the gas-phase ion-pair formation e⁻ + InH3(PH3) → InH3⁻ + PH3⁺ + e⁻
functional: ωB97M-V//ωB97X-D3(BJ)
remark: not checked against measurements
thermodynamic threshold (T = 0 K): 9.70 eV

PFBr⁻ + Br dissociation channel of electron attachment to an isolated PFBr₂ molecule
functional: PBE0-D3(BJ)//ωB97X-D3(BJ)
remark: not checked against measurements
thermodynamic threshold (T = 0 K): 1.55 eV

InCl(OSiH₃)⁺ formation from gas-phase InCl₂(OSiH₃) (e⁻ + InCl₂(OSiH₃) → InCl(OSiH₃)⁺ + Cl + 2e⁻)
functional: B2GP-PLYP-D3(BJ)//ωB97X-D3(BJ)
remark: not checked against measurements
thermodynamic threshold (T = 0 K): 11.51 eV

the gas-phase ion-pair formation e⁻ + SiMe(NEt2) → SiMe⁻ + NEt2⁺ (rearranged) + e⁻
functional: PBE0-D3(BJ)//ωB97X-D3(BJ)
remark: not checked against measurements
thermodynamic threshold (T = 0 K): 8.08 eV

ionizing electron–C₂F₅CH₂OH collision producing C₂F₅ + CH₂OH⁺ + 2e in the gas phase, parent molecule: 2,2,3,3,3-pentafluoro-1-propanol
functional: r2SCAN-D4//ωB97X-D3(BJ)
thermodynamic threshold (T = 0 K): 11.31 eV

the gas-phase dissociative ionization e⁻ + Cu(CO)2 → Cu(CO)⁺ + CO + 2 e⁻
functional: CCSD(T)//ωB97X-D3(BJ)
remark: not checked against measurements
thermodynamic threshold (T = 0 K): 7.65 eV

ionizing electron–Co(SiH₃)(CO)₄ collision producing Co(CO)₄ + SiH₃⁺ + 2e in the gas phase
functional: r2SCAN-D4//ωB97X-D3(BJ)
remark: not checked against measurements; the double hybrid and the other functionals disagree
thermodynamic threshold (T = 0 K): 10.84 eV

reaction MnI₃(g) + e⁻ → MnI₂(g) + I⁻(g)
functional: B2GP-PLYP-D3(BJ)//ωB97X-D3(BJ)
remark: not checked against measurements
thermodynamic threshold (T = 0 K): -2.11 eV

gas-phase dissociative electron attachment e⁻ + MoCpH → MoCp + H⁻
functional: B2GP-PLYP-D3(BJ)//ωB97X-D3(BJ)
remark: not checked against measurements; a ground state's spin is unsure
thermodynamic threshold (T = 0 K): 2.67 eV

PBr⁻ + Br dissociation channel of electron attachment to an isolated PBr₂ molecule
functional: PBE0-D3(BJ)//ωB97X-D3(BJ)
remark: not checked against measurements
thermodynamic threshold (T = 0 K): 1.55 eV

gas-phase dissociative electron attachment e⁻ + MoCpMe(CO) → MoCpMe⁻ + CO
functional: ωB97M-V//ωB97X-D3(BJ)
remark: not checked against measurements; a ground state's spin is unsure
thermodynamic threshold (T = 0 K): 0.96 eV

the gas-phase ion-pair formation e⁻ + GaMe2(OH) → GaMe(OH)⁺ + CH3⁻ + e⁻
functional: B2GP-PLYP-D3(BJ)//ωB97X-D3(BJ)
remark: not checked against measurements
thermodynamic threshold (T = 0 K): 9.86 eV